DFT results

bare Pt(111) versus methylated amorphous SiO2 (a model of SiOCH), with 2.8 Si-CH3 and 1.4 OH per nm², initial uptake of tricarbonyl(2,3-dimethylbutadiene)ruthenium with no inhibitor, precursor partial pressure 10 Pa by transition-state theory on rev-vdW-DF2//r2SCAN+rVV10 (no better than guessing on published processes) (remark: this method missed its lab check on sticking probabilities; first steps on ideal surfaces, not a film's selectivity; one patch of a glass that a learned potential made; the slab may have a lower form; this approach missed its lab check on selectivity; uptake on Pt(111) may be too high; uptake on SiOCH may be too low) → log10[uptake rate on Pt(111) / uptake rate on SiOCH] at 150 °C 14.3